First-principles data

Task: estimate the rev-vdW-DF2 result for the transition state for diffusion of C into the N-terminated ε-TaN(10-11) surface (1.2 C atoms/nm², between its most stable site on the surface and that up to 2.15 Å deep).
Answer: height of C above the clean surface's top atoms -0.73 Å, distance from C to the nearest N 1.36 Å, distance from C to the nearest Ta 2.16 Å and Bader charge of C -0.64 e